We ran PBEsol at r2SCAN's lattice on interstitial N ($\mathrm{N_{i}}$) in c-BN (charge +1, D2d symmetry, local vibrational mode: the only one, mainly a stretch of N-N) and found that its harmonic frequency is 1677 cm^-1.
We ran r2SCAN+rVV10 on the band of the antisymmetric Hf-O stretch of OH bonded to Hf (one mode per cell) at the reacting site before the step Hf-O-H* + Zr(NMe2)4 → Hf-O-Zr(NMe2)3* + HNMe2 (earlier: HfCl4 binds at O-H and loses Cl as HCl, then H2O replaces the grafted group's Cl with OH, releasing HCl (three times)) on α-cristobalite SiO2(101) with 4.9 single silanols per nm² (1.6 nm² cell) (remark: such values missed their lab check in r2SCAN+rVV10; less sure, as it couples to atoms that were held) and found that its harmonic vibrational frequency is 552 cm^-1 and its harmonic band position after H → D exchange is 535 cm^-1.